InAl₂NP₂ (space group I4̄m2, no. 119), neutral nitrogen vacancy, 30-atom simulation cell by LDA (remark: doubtful) => net μ_spin per cell 0.000 μB, highest spin moment of any atom 0.000 μB
HfNbAu (space group P4/nmm), (100) surface, 8.5 Å film by GGA-PBEsol (remark: doubtful: the average over energy may be far from the value at the Fermi level itself, and can even change the other way) => average DOS within approximately ±0.2 eV of the Fermi level 0.816 states/eV per atom
Sr₂ZnPBi(110) surface (space group Cmc2₁, no. 36), 8.5 Å thin film by GGA-PBEsol => E_vac − E_CBM 2.2 eV
Ag₄Sn₂Se₅ (space group R3̄m, no. 166) by HISS => average DOS within approximately ±0.4 eV of the Fermi level 0.394 states/eV per atom
Mg3Se2Te (space group Cc), (010) surface, 13.0 Å film by PET-OMat-S (machine-learned potential) => surface energy per unit area 0.4 J/m2
Ca₂Ni₃CuGa₄ (space group P4̄m2, no. 115), neutral nickel vacancy (4-fold site), 30-atom simulation cell, with respect to the elemental phases by GGA-PBEsol => formation energy E_f 0.6 eV
TaN (tantalum nitride) (space group I4₁md, no. 109), (110) slab, 9.2 Å thin film by GGA-PBEsol => E_vac − E_CBM 2.8 eV
ordered CdSe₀.₅Te₀.₅(010) surface (space group Pmc2₁, no. 26), 7.7 Å thin film by LDA => ionisation energy 5.5 eV
Cs₂HfCl₄Br₂(001) surface (space group C2/m, no. 12), 12.2 Å thin film by GGA-PBEsol => surface energy per unit area 0.0 J/m2
MgV₂O₆ (magnesium metavanadate) (space group C2/m, no. 12), arsenic dopant on an oxygen site (2-fold site), 1 out of 36 by GGA-PBEsol => net μ_spin per cell 1 μB, highest spin moment of any atom 0.257 μB
CePd₂In₈ (space group C2/m, no. 12) by rVV10 (remark: doubtful: it includes the strain energy of another functional's geometry) => E_form -0.2 eV atom⁻¹
SrScHfPt₂ (space group I4̄m2, no. 119) by mBEEF => calculated band gap Eg 0.0 eV
SnSSe, two-dimensional crystal by rSCAN => ionisation energy 6.7 eV
Ga₃Al₂P₃Sb₂(112̄0) surface (space group R3m, no. 160), 4.0 Å thin film by LDA => E_vac − E_CBM 3.8 eV
LaAgF₄(101) surface (space group P4/mmm, no. 123), 9.9 Å thin film by vdW-DF-cx => ionisation energy 6.1 eV
La₂PtAs₂(101̄0) surface (space group P6₃/mmc, no. 194), 7.5 Å thin film by r2SCAN+D3(BJ)-ATM+SOC => average DOS within approximately ±0.2 eV of the Fermi level 0.341 states/eV per atom